Fe6Ga2B [P-62m], (10-10) surface, ending in Fe over Ga
functional: r²SCAN
surface energy per unit area: 1.82 J/m2

TbCoC2 [Amm2], (100) surface, ending in half a plane of Tb over CoC2
functional: r²SCAN
surface energy per unit area: 1.96 J/m2

Ba2Si [Pnma], (101) surface, ending in BaSi over Ba
functional: r²SCAN
surface energy per unit area: 0.62 J/m2

BiRuO4 [C2/c], (301) surface, ending in BiRuO4 over BiRuO4
functional: r²SCAN
surface energy per unit area: 0.95 J/m2